First-principles data

| compound | symmetry | system | expt. | functional | result |
|---|---|---|---|---|---|
| hexagonal Rh3Pt | P-6m2 | - | - | DFT (PBE) | density of states within about 0.2 eV of the Fermi level 1.924 states/eV per atom; mean Fermi velocity 3.270 10⁵ m/s |
| cubic Rb | Im-3m | +2.4% equibiaxial strain in (111) | unstrained Rb (Im-3m): plasma energy 3.65 eV (from optical plasma edge, core polarisation neglected) | vdW-DF-cx | density of states within about 0.2 eV of the Fermi level 0.754 states/eV per atom; mean Fermi velocity 8.166 10⁵ m/s; Drude plasma energy (mean over directions) 4.335 eV; Drude plasma energy (in the basal plane) 4.335 eV; Drude plasma energy (along c) 4.335 eV; resistivity times mean free path, ρλ (mean over directions) 22.29 10⁻¹⁶ Ω m² |